Simulation summary

When 2H-TaS<sub>2</sub> (wavelength: 500, thickness: 10) is calculated with r2SCAN meta-GGA, the redness a* is 3, the yellowness b* is -8, the chroma C* is 9, the share of sunlight that a flat surface absorbs is 70 %, the transmittance of daylight through a film 10 nm thick is 73 % and the width of the hyperbolic range of photon energy is 0.65 eV.

When cubic perovskite BaFeO<sub>3</sub> (wavelength: 633, thickness: 10) is calculated with r²SCAN+U, the redness a* is 11, the yellowness b* is -16, the chroma C* is 19, the share of sunlight that a flat surface absorbs is 64 %, the transmittance of daylight through a film 10 nm thick is 59 % and the width of the hyperbolic range of photon energy is 0.00 eV.